Simulation summary

crystal	symmetry	case	method	remark	result
Te2VZr6	P-62m	-	DFT-PBE	doubtful: it includes the strain energy of another functional's geometry	formation energy -0.4 eV/atom
CuAlTi2O6	R3	neutral Li interstitial, 40-atom cell, from the pure elements	DFT-PBEsol	-	formation energy 0.1 eV
CNTi4 (100) surface	I-4m2	film thickness 8.3 Å	DFT-r2SCAN	-	density of states within about 0.2 eV of the Fermi level 0.493 states/eV per atom
Ag2BaS4Ti	I222	neutral Ti(Ag) defect, cell size N_atoms = 32	r2SCAN+D3(BJ)	-	net spin moment of the cell 3 μB; largest spin moment on one atom 1.170 μB